CH3CHCH3* on Al/Cu-terminated θ-CuAl2(101) | RPBE//rev-vdW-DF2 (remark: the same calculation in rev-vdW-DF2 missed its lab check) | ΔE_form (ref. CH4(g) and H2(g)): 2.41 eV
SiH2CH3 adsorbed on Ni/Si-terminated NiSi(111) precovered with 1.9 (Cp) per nm², 1.54 nm² cell | optB88-vdW//rev-vdW-DF2 (remark: the same calculation in rev-vdW-DF2 missed its lab check on clean surfaces) | formation energy referenced to gas-phase CH4, SiH4 and H2: -0.84 eV
CH2OH on the (0001) face of ruthenium precovered by N,N′-dimethylacetamidinate at 3.1 per nm², 1.59 nm² cell, Me-amd: N,N'-dimethylacetamidinate | optB88-vdW//rev-vdW-DF2 (remark: the same calculation in rev-vdW-DF2 missed its lab check on clean surfaces) | formation energy referenced to gas-phase CH4, H2O and H2: 1.29 eV
interstitial H near the Ge(001)/Al2O3 interface, 3.9 Å into the Ge from interface 1, the upper (001) face of Ge against Al2O3, bonded to 2 Ge at charge +1, bonded to 1 Ge at charge -1, Fermi level at the VBM of Ge, against H2 molecules | HSE06 hybrid DFT (remark: one site in one model; not checked against measurements) | formation energy of the +1 charge state: 1.19 eV | formation energy of the 0 charge state: 1.59 eV | formation energy of the -1 charge state: 1.88 eV
Ir(CH2CHCH2)2 on Ir(100) | rev-vdW-DF2 (remark: this method missed its lab check) | formation energy with Ir(s), CH4(g) and H2(g) as reference states: 3.58 eV
CH3CH(CH3)NH surface species on a NiAl(100) slab with aluminum termination | r2SCAN+rVV10//rev-vdW-DF2 (remark: the same calculation in rev-vdW-DF2 missed its lab check) | formation energy referenced to gas-phase CH4, NH3 and H2: 0.28 eV
atomic P adsorbed on Al/Cu-terminated η2-CuAl(001) (axes b < c < a) | rev-vdW-DF2 (remark: this method missed its lab check) | ΔE_form (ref. PH3(g) and H2(g)): -1.37 eV
In on Al's site near the interface of Al2O3 on As-terminated In0.5Ga0.5As(001), 0.4 Å into the amorphous Al2O3 from interface 1, the upper As-terminated (001) face of In0.5Ga0.5As against Al2O3, at a site bonded to 4 O, Fermi level at the VBM of In0.5Ga0.5As, against tetragonal In and fcc Al | r2SCAN meta-GGA (remark: one site in one model; includes a wider rearrangement of the stack; not converged with the cell's size; not checked against measurements) | formation energy of the -1 charge state: 3.97 eV | formation energy of the -2 charge state: 3.94 eV
SiH3SiHSiH3 adsorbed on Si-terminated IrSi(011) (axes b < a < c) precovered with 7.6 Si per nm², 1.57 nm² cell | RPBE//rev-vdW-DF2 (remark: the same calculation in rev-vdW-DF2 missed its lab check on clean surfaces) | ΔE_form (ref. SiH4(g) and H2(g)): -0.02 eV
vacant oxygen site near the boundary between (11-20)-oriented ZnO and its amorphous Al2O3 overlayer, 5.6 Å into the ZnO from interface 2, at a site bonded to 4 Zn, Fermi level at the VBM of ZnO, against O2 molecules | r2SCAN meta-GGA (remark: one site in one model; not checked against measurements) | formation energy of the +2 charge state: 2.73 eV | formation energy of the +1 charge state: 3.69 eV | formation energy of the 0 charge state: 4.08 eV
O_i point defect near the interface of a-HfO2 on a-In3GaZn2O8, 0.8 Å into the amorphous HfO2 from interface 2, bonded to 3 Hf + 1 Zn at charge 0, bonded to 3 Hf + 1 Zn at charge -2, Fermi level at the VBM of amorphous In3GaZn2O8, against O2 molecules | HSE06 hybrid DFT (remark: one site in one model; not checked against measurements) | formation energy of the 0 charge state: 0.87 eV | formation energy of the -1 charge state: 3.12 eV | formation energy of the -2 charge state: 4.72 eV
vacant Ge site near the boundary between SiO2 and a Ge(001) substrate, 3.4 Å into the Ge from interface 1, at a site bonded to 4 Ge, Fermi level at the VBM of Ge, against Ge | r2SCAN meta-GGA (remark: one site in one model; a nearby site is lower; a lower state of another sort isn't counted; not converged with the cell's size; not checked against measurements) | formation energy of the 0 charge state: 3.04 eV
SiH3 adsorbed on Si-terminated NiSi2(111) precovered with 13.0 Ni per nm², 1.15 nm² cell | rev-vdW-DF2 (remark: this method missed its lab check on clean surfaces) | ΔE_form (ref. SiH4(g) and H2(g)): -1.86 eV | ΔΔE_ads vs. clean surface (positive = weaker binding): -1.21 eV
interstitial oxygen near the 4H-SiC(11-20)/SiO2 interface, 0.8 Å into the amorphous SiO2 from interface 1, bonded to 2 Si at charge 0, bonded to 2 Si at charge -2, Fermi level at the VBM of 4H-SiC, against O2 molecules | HISS (remark: one site in one model; includes a wider rearrangement of the stack; the defect moves or rebonds away from this site; not converged with the cell's size; its depth differs with its charge; not checked against measurements) | formation energy of the -2 charge state: 3.96 eV
CH2C(CH2)NC on δ-Ni2Si(100) in the b < a < c setting, Ni-terminated, precovered with Si (7.6 nm⁻²), 1.05 nm² cell | RPBE//rev-vdW-DF2 (remark: the same calculation in rev-vdW-DF2 missed its lab check on clean surfaces) | formation energy referenced to gas-phase CH4, NH3 and H2: 6.63 eV | ΔΔE_ads vs. clean surface (positive = weaker binding): 0.28 eV
one H₂O impurity, intact or dissociated to a hydroxyl pair, in a-In-Zn-O (In:Zn = 2:1), mean over sites beside voids, Fermi level at the conduction band minimum, against water vapour | HSE06 hybrid DFT (remark: a learned potential made the glass; not checked against measurements, and a related check on crystals missed; without dispersion) | formation enthalpy, charge 0, dissociated into two hydroxyls: -1.15 eV | ΔHf, charge 0, as an intact molecule: -0.51 eV
interstitial H near SiO2 on polar Al0.25Ga0.75N faces, 1.5 Å into the amorphous SiO2 from interface 1, the metal face, (0001), of Al0.25Ga0.75N against SiO2, bonded to 1 O at charge +1, bonded to 1 Ga at charge -1, Fermi level at the VBM of Al0.25Ga0.75N, against H2 molecules | HISS (remark: one site in one model; not checked against measurements) | formation energy of the +1 charge state: -3.01 eV | formation energy of the -1 charge state: 2.92 eV
interstitial H in amorphous In2O3 (in cells of 150 atoms), mean over sites, Fermi level at the conduction band minimum, against ½H2 | HSE06 hybrid DFT (remark: a learned potential made the glass; not checked against measurements) | energy required to form the defect in charge state +1: -1.35 eV | ΔEf for q = -1, considering only hydridic H for q = -1: 1.79 eV
CHCHCCHCHCO on Rh(100) | r2SCAN+rVV10//rev-vdW-DF2 (remark: the same calculation in rev-vdW-DF2 missed its lab check) | formation energy referenced to gas-phase CH4, H2O and H2: 5.46 eV
SiH3SiHSiH3 adsorbed on Si-terminated tetragonal MoSi2(112) precovered with 4.0 N(CH3)2 per nm², 1.24 nm² cell | optB88-vdW//rev-vdW-DF2 (remark: the same calculation in rev-vdW-DF2 missed its lab check on clean surfaces) | ΔE_form (ref. SiH4(g) and H2(g)): -0.11 eV | ΔΔE_ads vs. clean surface (positive = weaker binding): 1.01 eV
oxygen vacancy in amorphous In–Ga–Sn–O (In:Ga:Sn = 4:1:1), mean over sites, Fermi level at the conduction band minimum, against ½O2 | HSE06 (relaxed in HSE06) (remark: a learned potential made the glass; not checked against measurements) | energy required to form the defect in charge state +2: 2.34 eV
O vacancy near the interface of amorphous Al2O3 on monolayer MoS2, 4.8 Å into the amorphous Al2O3 from interface 2, at a site bonded to 3 Al, Fermi level at the VBM of monolayer MoS2, against O2 molecules | r2SCAN+rVV10 (remark: one site in one model; a lower structure may be missing; not checked against measurements) | formation energy of the +2 charge state: 1.60 eV
an O vacancy near the interface of SiO2 on GaN(1-100), 1.5 Å into the amorphous SiO2 from interface 1, at a site bonded to 2 Si, Fermi level at the VBM of GaN, against O2 molecules | HISS (remark: one site in one model; a nearby site is lower; a lower state of another sort isn't counted; not checked against measurements) | formation energy of the +1 charge state: 4.11 eV
interstitial Si near the interface of SiO2 on Si3N4, 6.6 Å into the amorphous Si3N4 from interface 2, bonded to 4 N at charge +4, bonded to 1 H + 2 N + 1 Si at charge -2, Fermi level at the VBM of amorphous Si3N4, against Si | HISS (remark: one site in one model; includes a wider rearrangement of the stack; the defect moves or rebonds away from this site; not converged with the cell's size; its depth differs with its charge; not checked against measurements) | formation energy of the -2 charge state: 7.83 eV
interstitial O near the interface of Hf0.5Zr0.5O2/SiO2 on Si(001), 6.5 Å into the Si from interface 1, the upper (001) face of Si against SiO2, bonded to 2 Si at charge 0, Fermi level at the VBM of Si, against O2 molecules | HSE06 hybrid DFT (remark: one site in one model; not converged with the cell's size; not checked against measurements) | formation energy of the 0 charge state: -2.76 eV
CH3C(C)NH2 adsorbed on CoSi2(110) exposing both Co and Si atoms | rev-vdW-DF2 (remark: this method missed its lab check) | formation energy referenced to gas-phase CH4, NH3 and H2: 2.82 eV
Zn on Al's site near the interface of amorphous Al2O3 on amorphous In3GaZn2O8, 0.3 Å into the amorphous Al2O3 from interface 1, at a site bonded to 4 O, Fermi level at the VBM of amorphous In3GaZn2O8, against hcp Zn and fcc Al | HISS (remark: one site in one model; a hybrid's energy for a metal is a doubtful reference; not checked against measurements) | formation energy of the +1 charge state: 5.28 eV | formation energy of the 0 charge state: 6.15 eV | formation energy of the -1 charge state: 7.59 eV
interstitial O near the interface of Al2O3 on GaN(0001), 0.0 Å into the GaN from interface 2, the N face, (000-1), of GaN against Al2O3, bonded to 3 Ga at charge +2, bonded to 3 Al at charge -2, Fermi level at the VBM of GaN, against O2 molecules | r2SCAN meta-GGA (remark: one site in one model; not checked against measurements) | formation energy of the 0 charge state: 0.69 eV
a Si vacancy near the interface of HfO2/SiO2 on Si(001), 4.4 Å into the Si from interface 1, the upper (001) face of Si against SiO2, at a site bonded to 4 Si, Fermi level at the VBM of Si, against Si | HISS (remark: one site in one model; a nearby site is lower; a lower state of another sort isn't counted; a broken-symmetry spin state; not checked against measurements) | formation energy of the 0 charge state: 4.44 eV
Ti(N(CH3)2)Cl adsorbed on Si/Ti-terminated C54-TiSi2(131) (axes a < b < c) | r2SCAN+rVV10//rev-vdW-DF2 (remark: the same calculation in rev-vdW-DF2 missed its lab check) | formation energy (reference states: Ti(s), CH4(g), NH3(g), HCl(g), H2(g)): -2.81 eV
interstitial In near the interface of amorphous HfO2 on amorphous InGaZn4O7, 6.0 Å into the amorphous HfO2 from interface 1, bonded to 6 O at charge +3, bonded to 1 Hf + 3 O at charge +1, Fermi level at the VBM of amorphous InGaZn4O7, against tetragonal In | HISS (remark: one site in one model; not converged with the cell's size; a hybrid's energy for a metal is a doubtful reference; not checked against measurements) | formation energy of the +2 charge state: -4.93 eV
interstitial O near the Si(111)/SiO2 interface, 0.7 Å into the Si from interface 2, bonded to 2 Si at charge 0, bonded to 2 Si at charge -2, Fermi level at the VBM of Si, against O2 molecules | HISS (remark: one site in one model; the defect moves or rebonds away from this site; not checked against measurements) | formation energy of the 0 charge state: -3.48 eV